Task: estimate the HSE06 on r²SCAN geometries result for an O atom (bonded to 3 Ga; 3.35 Å from the defect) at an O vacancy holding one H (charge -1; as H on metal; the missing O was bonded to 2 Ga and 1 Zn; nearest metals Zn at 1.8 Å, Ga at 1.8 Å, Ga at 2.4 Å, Ga at 3.0 Å and Ga at 3.2 Å) in amorphous GaZnO_x (Ga/Zn = 2/1) (remark: such values missed their lab check; a learned potential made the glass; it may ionize in a larger cell; metals trap two of the electrons).
Answer: ¹⁷O quadrupole coupling C_Q (eQV_zz/h) 4.20 MHz

Q: What does DFT-r2SCAN give for an O atom (bonded to 2 In, 1 Ga and 1 Zn at 1.89 to 2.30 Å) in a-InGaZnO (In:Ga:Zn = 2:1:3) (defect-free, melt-quenched sample 7) (remark: such values missed their lab check; a learned potential made the glass; the sign means little, as η is near 1)?
A: The ¹⁷O quadrupole coupling C_Q (eQV_zz/h) is 1.20 MHz and the quadrupolar asymmetry parameter ηQ is 0.96.

Q: What does DFT-r2SCAN give for an O atom (bonded to 1 In, 1 Ga and 1 Zn at 1.84 to 2.08 Å) in a-InGaZnO (In:Ga:Zn = 2:3:1) (defect-free, melt-quenched sample 4) (remark: such values missed their lab check; a learned potential made the glass)?
A: The ¹⁷O quadrupole coupling C_Q (eQV_zz/h) is 3.77 MHz and the quadrupolar asymmetry parameter ηQ is 0.42.

Task: estimate the DFT-r2SCAN result for an O atom (bonded to 4 In at 2.09 to 2.60 Å) in amorphous In-Ga-Zn oxide (In:Ga:Zn = 10:1:1) (defect-free, quenched sample 6) (remark: such values missed their lab check; a learned potential made the glass).
Answer: ¹⁷O quadrupole coupling C_Q (eQV_zz/h) -2.21 MHz and quadrupolar asymmetry parameter ηQ 0.59